Simulation summary

Si(001)-2×1 with adsorbed H on all spectator sites, band of the antisymmetric Ge-H stretch of GeH3 bonded to Si (mixed with the antisymmetric Ge-H stretch of GeH3 bonded to Ge; 2 modes per cell) at the reacting site after the step Ge2H6(g) → GeH3* + GeH3* (at neighbouring atoms of two dimers in one row (bare Si and bare Ge)), A_cell = 2.4 nm²
functional: r2SCAN+rVV10
remark: the product may have lower forms
mean bond length ⟨r⟩ of the stretching bonds: 1.529 angstrom
interatomic force constant along the bond axis, from the Cartesian Hessian: 15.7 eV/Å²
band composition (share of the assigned motion): 71 %

a-SiO₂ (4.1 OH/nm²), band of the antisymmetric C-H stretch of CH3 bonded to C (5 modes per cell) at the reacting site before the step O-H* + O-Hf(NEtMe)3* → (O)2Hf(NEtMe)2* + HNEtMe (earlier: Hf(NEtMe)4 binds at O-H and loses NEtMe as HNEtMe), A_cell = 1.5 nm²
functional: rev-vdW-DF2
remark: one small patch, and a learned potential made the glass
mean bond length ⟨r⟩ of the stretching bonds: 1.102 angstrom